Simulation summary

m-HfO2, H–Zr complex (H_i–Zr_Hf), charge 0, spin 1/2, about C1 symmetry, nucleus: O with 3 Hf at 2.13 to 2.26 Å and 1 Zr at 2.17 Å, 2.17 Å from the atom with the most spin; DD-PBE0 on HSE06 geometries (remark: this charge is never the stable one; the sign means little, as η is near 1); quadrupole coupling eQVzz/h of ¹⁷O 0.50 MHz
amorphous In-Zn oxide (In:Zn = 5:1), O atom (bonded to 4 In; 2.44 Å from the defect) at an O vacancy holding two H (charge 0; as two H on metals; the missing O was bonded to 3 In; nearest metals In at 2.0 Å, In at 2.3 Å, In at 2.5 Å, Zn at 2.9 Å and In at 3.4 Å); LAK on r2SCAN geometries (remark: such values missed their lab check; a learned potential made the glass); quadrupole coupling C_Q of ¹⁷O -1.77 MHz
(100) facet of AgCl, reaction Ag* + Cl* + CH3OH(g) → Ag(OCH3)* + HCl(g) at a top Ag atom (originally bonded to 4 Cl), 1.81 nm² cell; r2SCAN+rVV10 (remark: not checked against measurements; the whole slab distorted, so it may not be the real surface); reaction energy of the ligand's uptake 1.31 eV
amorphous In-Ga-Zn-O (In:Ga:Zn = 3:2:1), In atom (neighbours O at 2.08, 2.09, 2.14 and 2.15 Å; nearest metal Ga at 3.04 Å; 1.94 Å from the defect) at an O vacancy with one H 3.3 Å away (charge 0; as H on metal; the missing O was bonded to 1 Ga and 3 Zn; the metals nearest to the vacant site are Ga at 1.7 Å, In at 1.9 Å, Zn at 2.2 Å, Ga at 3.3 Å and In at 3.8 Å); r²SCAN (remark: not checked against measurements; a learned potential made the glass; this method's Ga and In couplings were 30 to 70% too small in two measured radicals; the isotropic part lacks core polarization; this form is never the stable one in HSE06); isotropic ¹¹⁵In hyperfine coupling 1551 MHz; principal ¹¹⁵In hyperfine value (smallest in size) 1491 MHz; principal ¹¹⁵In hyperfine value (middle in size) 1497 MHz; principal ¹¹⁵In hyperfine value (largest in size) 1665 MHz
gaseous InMePh, name: methyl(phenyl)indium; G0W0@ωB97X-D3(BJ)//ωB97X-D3(BJ) (remark: not checked against measurements); binding energy of occupied level 7 (counted from the highest, with levels of like energy grouped) 12.2 eV; binding energy of occupied level 8 (counted from the highest, with levels of like energy grouped) 12.4 eV; binding energy of occupied level 9 (counted from the highest, with levels of like energy grouped) 13.6 eV; binding energy of occupied level 10 (counted from the highest, with levels of like energy grouped) 13.8 eV; binding energy of occupied level 11 (counted from the highest, with levels of like energy grouped) 13.8 eV; binding energy of occupied level 12 (counted from the highest, with levels of like energy grouped) 14.3 eV
Si3N4/GaN (polar faces), N atom (bonded to 1 H at 1.04 Å, 1 N at 1.52 Å and 2 Si at 1.93 to 1.96 Å; 1.5 Å from the defect's centre; 2.2 Å into the amorphous Si3N4 from the interface at the Ga face (0001) of GaN) at an N dangling bond (backed by two Si and one Ga) (charge +1; 1.4 Å into the amorphous Si3N4 from the interface at the Ga face (0001) of GaN) in a stack; HSE06 ΔSCF (remark: atoms' shifts narrowly missed their lab check; one small model of the interface; includes this model's interface dipole); core-level N 1s binding-energy shift (relative to the mean line inside the GaN without the defect) 3.80 eV
SiO2(101) in the α-cristobalite structure, with 2.4 trimethylsilyl ether (OSiMe3) groups and 2.4 OH per nm², reaction O-H* + WF6 → O-WF5* + HF (first ligand exchange), 1.63 nm² cell; transition-state theory on rev-vdW-DF2//r2SCAN+rVV10 (remark: r2SCAN+rVV10 missed its lab check on barriers); log10 of the rate constant of crossing the barrier in s⁻¹ (from the adsorbed state, 300 °C) 3.1; log10 of the rate constant of crossing the barrier in s⁻¹ (from the adsorbed state, 400 °C) 4.3
SiH2I2 on the clean wurtzite ZnO(10-10) surface, coverage 0.75 per nm², intact; HSE06-D3//r2SCAN+rVV10 (remark: not checked against measurements; at best metastable, as a reacted form is lower in r2SCAN+rVV10); adsorption energy (negative if bound) -1.26 eV